Computed values

Q: What does a mean-field microkinetic model on rev-vdW-DF2 (worse than guessing on published processes) give for thermal atomic layer deposition of Ru on Ru(0001) using [RuCl2(CO)3]2 and Si2H6 (doses: 10 Pa for 2 s then 100 Pa for 10 s, with 5 s purges) (remark: this model missed its lab check; the model has no sink for the precursor's carbon, so any that stays limits growth; some by-products' volatility is assumed; by-products leave only because the model's crowding weakens their binding; self-limited growth)?
A: The net Ru growth per cycle (200 °C) is 23 atoms/nm² and the net Ru growth per cycle (300 °C) is 23 atoms/nm².